Computed values

FeMnCo2Ni8 (P-31m) | r²SCAN | density of states within about 0.4 eV of the Fermi level 0.898 states/eV per atom | spin polarisation near the Fermi level -66.69 % | shear modulus (Hill average) 77.80 GPa | Young's modulus (Hill average) 206.8 GPa | elastic constant C11 311.3 GPa | elastic constant C12 175.3 GPa
Ta4Nb4HfTiC10 (P2/m) | PBEsol | formation energy -0.73 eV/atom
InRhF6 (C2/m), isolated sheet, 1L nanosheet | HSE06+D3 | electron affinity 4.96 eV
MoRhCo2 (P3m1), (11-20) surface, 4.0 Å film | r²SCAN | net magnetic moment 1.14 μB/atom
K2SBrCl5 (I4mm) | MS0 | formation energy -0.99 eV/atom
4H-Ag (P63/mmc), Sn substituting for Ag (site 1 of 2), 1 in 36 | r²SCAN+SOC (remark: doubtful) | density of states within about 0.4 eV of the Fermi level 0.250 states/eV per atom
MoCuRu3Ni3 (Pmm2) | r²SCAN | density of states within about 0.4 eV of the Fermi level 0.976 states/eV per atom | shear modulus (Hill average) 89.40 GPa | Young's modulus (Hill average) 239.3 GPa | energy of mixing from MoRu4Ni3 and MoCu4Ni3 in the Pmm2 structure -19.72 meV/atom | Poisson's ratio (Hill average) 0.338 | longitudinal speed of sound in a polycrystal 5.888 km/s
In2Al2PAs3 (Amm2), Al(i)^{0}, relative to the pure elements, supercell of 32 atoms | PBEsol | formation energy 2.96 eV